Simulation summary

bare TiN(100), reaction AcOH → OAc* + H* (by O-H scission, with the H going to the surface's N; AcOH = acetic acid), 1.16 nm² cell; RPBE//r2SCAN+rVV10 (remark: r2SCAN+rVV10 missed its lab check on barriers; its electronic state is in doubt; the saddle may be that of another motion); activation barrier relative to the adsorbed state 0.05 eV; apparent barrier (transition state vs. separated reactants) -0.31 eV; largest step barrier relative to a minimum on the path 0.29 eV